r²SCAN gives the (001) CoRhAs surface in Pnma, no. 62 (Rh termination above As) a direction-averaged surface stress (tensile positive) of 1.5 N/m.